{"compound": "L1₁-ordered PtCu", "system": "neutral point defect Cu_Pt, 32 atoms/cell", "method": "PBE", "average outward breathing displacement of the defect's nearest neighbours [Å]": -0.025, "largest displacement of a host atom [Å]": 0.027}
{"compound": "Ge₂Si₅", "space_group": "P1, triclinic", "system": "neutral point defect V_Si (site 4 of 10), 28 atoms/cell", "method": "PBEsol", "average outward breathing displacement of the defect's nearest neighbours [Å]": -0.325, "largest displacement of a host atom [Å]": 0.471}
{"compound": "ordered Ge₁.₅Si₁.₅N₄", "space_group": "P6̄, hexagonal", "system": "neutral point defect V_N (next to 3 Si), 28 atoms/cell", "method": "PBEsol", "average outward breathing displacement of the defect's nearest neighbours [Å]": -0.082, "largest displacement of a host atom [Å]": 0.085}
{"compound": "B4NP3", "space_group": "Pmm2", "system": "neutral P vacancy (site 2 of 2), 32-atom cell", "method": "PBE", "average outward breathing displacement of the defect's nearest neighbours [Å]": 0.075, "largest displacement of a host atom [Å]": 0.222}
{"compound": "ordered InP₀.₅As₀.₅", "space_group": "P4̄m2, tetragonal", "system": "neutral point defect V_In, 32 atoms/cell", "method": "PBEsol", "average outward breathing displacement of the defect's nearest neighbours [Å]": -0.383, "largest displacement of a host atom [Å]": 0.493}
{"compound": "YSc₂InN₄", "space_group": "I4̄m2, tetragonal", "system": "neutral point defect V_N (next to 1 In, 3 Sc and 2 Y), 32 atoms/cell", "method": "PBEsol", "average outward breathing displacement of the defect's nearest neighbours [Å]": 0.042, "largest displacement of a host atom [Å]": 0.155}
{"compound": "rutile vanadium dioxide", "space_group": "P4₂/mnm, tetragonal", "system": "neutral point defect Vac_V, 24 atoms/cell", "method": "PBEsol", "average outward breathing displacement of the defect's nearest neighbours [Å]": 0.116, "largest displacement of a host atom [Å]": 0.303}
{"compound": "YIn3N4", "space_group": "Pm-3m", "system": "neutral N vacancy (next to 4 In and 2 Y), 32-atom cell", "method": "LDA", "average outward breathing displacement of the defect's nearest neighbours [Å]": 0.029, "largest displacement of a host atom [Å]": 0.057}
{"compound": "AlBNP", "space_group": "P3m1, trigonal", "system": "neutral point defect V_N, 36 atoms/cell", "method": "PBE+D3(BJ)", "average outward breathing displacement of the defect's nearest neighbours [Å]": 0.029, "largest displacement of a host atom [Å]": 0.241}
{"compound": "TiTa₃Al₂C₂", "space_group": "P3m1, trigonal", "system": "neutral point defect V_Ta (site 2 of 3), 32 atoms/cell", "method": "r²SCAN", "average outward breathing displacement of the defect's nearest neighbours [Å]": -0.001, "largest displacement of a host atom [Å]": 0.085}
{"compound": "CsSb₂S₄", "space_group": "P1̄, triclinic", "system": "neutral point defect V_S (site 4 of 4), 28 atoms/cell", "method": "PBE", "average outward breathing displacement of the defect's nearest neighbours [Å]": -0.113, "largest displacement of a host atom [Å]": 0.382}
{"compound": "dhcp aluminum", "system": "neutral point defect V_Al (site 1 of 2), 48 atoms/cell", "method": "PBEsol", "average outward breathing displacement of the defect's nearest neighbours [Å]": -0.052, "largest displacement of a host atom [Å]": 0.055}
{"compound": "Sn2Si3C5", "space_group": "R3m", "system": "neutral C-on-Si antisite (site 2 of 3), 30-atom cell", "method": "PBEsol", "average outward breathing displacement of the defect's nearest neighbours [Å]": -0.222, "largest displacement of a host atom [Å]": 0.262}
{"compound": "La₅YO₉", "space_group": "Cm, monoclinic", "system": "neutral point defect V_O (site 4 of 9), 45 atoms/cell", "method": "r²SCAN", "average outward breathing displacement of the defect's nearest neighbours [Å]": 0.091, "largest displacement of a host atom [Å]": 0.143}
{"compound": "WMoSe₃Te", "space_group": "P3m1, trigonal", "system": "neutral point defect V_Se (site 1 of 3), 24 atoms/cell", "method": "r2SCAN+rVV10", "average outward breathing displacement of the defect's nearest neighbours [Å]": -0.033, "largest displacement of a host atom [Å]": 0.038}
{"compound": "SnGe13Si2", "space_group": "P3m1", "system": "neutral Sn vacancy, 64-atom cell", "method": "PBE", "average outward breathing displacement of the defect's nearest neighbours [Å]": -0.534, "largest displacement of a host atom [Å]": 0.633}
{"compound": "Ga2Al3Sb5", "space_group": "Cm", "system": "neutral Sb vacancy (site 4 of 5), 30-atom cell", "method": "PBE", "average outward breathing displacement of the defect's nearest neighbours [Å]": -0.294, "largest displacement of a host atom [Å]": 0.873}
{"compound": "LaYAl₂O₆", "space_group": "R32, rhombohedral", "system": "neutral point defect Y_La, 40 atoms/cell", "method": "PBE", "average outward breathing displacement of the defect's nearest neighbours [Å]": -0.105, "largest displacement of a host atom [Å]": 0.105}
{"compound": "silica", "space_group": "C2, monoclinic", "system": "neutral point defect V_Si (site 1 of 3), 24 atoms/cell", "method": "PBEsol", "average outward breathing displacement of the defect's nearest neighbours [Å]": -0.039, "largest displacement of a host atom [Å]": 0.859}
{"compound": "PdNiGe", "space_group": "Pmn2₁, orthorhombic", "system": "neutral point defect V_Pd (site 2 of 2), 24 atoms/cell", "method": "PBEsol", "average outward breathing displacement of the defect's nearest neighbours [Å]": -0.086, "largest displacement of a host atom [Å]": 0.273}
{"compound": "PbB₂SnO₆", "space_group": "R3̄, rhombohedral", "system": "neutral point defect V_B, 40 atoms/cell", "method": "PBEsol", "average outward breathing displacement of the defect's nearest neighbours [Å]": 0.169, "largest displacement of a host atom [Å]": 0.612}
{"compound": "PtSeTe", "space_group": "P3m1, trigonal", "system": "neutral point defect Se_Te, 27 atoms/cell", "method": "PBEsol", "average outward breathing displacement of the defect's nearest neighbours [Å]": -0.030, "largest displacement of a host atom [Å]": 0.046}
{"compound": "ordered Sc₀.₅Al₀.₅N", "space_group": "P4/mmm, tetragonal", "system": "neutral point defect V_N (next to 2 Al and 4 Sc), 32 atoms/cell", "method": "PBEsol", "average outward breathing displacement of the defect's nearest neighbours [Å]": 0.054, "largest displacement of a host atom [Å]": 0.112}
{"compound": "wolframite indium tantalate", "space_group": "P2/c, monoclinic", "system": "neutral point defect V_In, 24 atoms/cell", "method": "PBEsol", "average outward breathing displacement of the defect's nearest neighbours [Å]": 0.065, "largest displacement of a host atom [Å]": 0.332}